Simulation summary

1. In5Bi (space group R32), In_{Bi}^0, 24-atom cell, In-rich: SevenNet-l3i5 (machine-learned potential) energy of formation 0.02 eV
2. Rh3Co4(11-20) (space group R-3m), 5.2 Å film: GAM workfunction 4.24 eV
3. WMo2Ge3Si3 (space group Cm), vanadium incorporated on the Mo sublattice (next to 6 Ge and 4 Si), 1 in 6: DFT-LDA N(E) within ~0.4 eV of EF 0.241 states/eV per atom
4. PdAuSb2(10-10) (space group P-3m1), 14.7 Å film: r2SCAN meta-GGA workfunction 4.64 eV
5. BaIr2BP (space group I4mm): r2SCAN+SOC N(E) within ~0.4 eV of EF 0.269 states/eV per atom
6. RuCu4Al10 (space group I4/mmm), C_{i}^0, 30-atom cell, from the pure elements: BEEF-vdW (remark: doubtful: it includes the strain energy of another functional's geometry) energy of formation 1.25 eV
7. Ba3In3Ga2 (space group P6_3/mmc), V_{Ba}^0 (14-fold site), 32-atom cell, from the pure elements: r2SCAN meta-GGA energy of formation 2.22 eV
8. ZnSnGe2O7 (space group C2), V_{O}^0 (site 1 of 4), 33-atom cell, from the pure elements: MACE-MPA-0 (machine-learned potential) energy of formation 3.40 eV
9. ZrRh3B (space group Pm-3m), Ti_{Zr}, 12.5% Ti: N12 calculated HOMO-LUMO gap 0.000 eV
10. NiAg2Cu4(11-20) (space group R3m), 4.0 Å film: HSE06 hybrid DFT calculated bandgap energy 0.00 eV
11. CoPd2 (space group I4/mmm): HSE06 hybrid DFT N(E) within ~0.2 eV of EF 0.286 states/eV per atom, spin polarisation of the electronic states near the Fermi level -26.15 %, maximum site-projected spin moment 2.448 Bohr magnetons
12. Rh3Cu(11-20) (space group R-3m), 13.3 Å film: vdW-DF-C09 (remark: doubtful: it includes the strain energy of another functional's geometry) surface energy 2.97 J m⁻²
13. Y5PtTe4 (space group I4/mmm): BEEF-vdW (remark: doubtful) N(E) within ~0.2 eV of EF 0.630 states/eV per atom
14. GaAlB2N4 (space group P3m1): DFT (PBEsol) enthalpy of formation -0.79 eV atom⁻¹
15. rock-salt lead sulphide, Ta_{Pb}, 1 in 16: r2SCAN-L (remark: doubtful: the moment doesn't fit the electron count, so bands are partly filled on this k-mesh) total magnetic moment per cell 1.266 Bohr magnetons, maximum site-projected spin moment 0.844 Bohr magnetons
16. La2Ni3Zn5 (space group P-4m2), Ni_{i}^0, 30-atom cell: MS-PBEl N(E) within ~0.4 eV of EF 0.635 states/eV per atom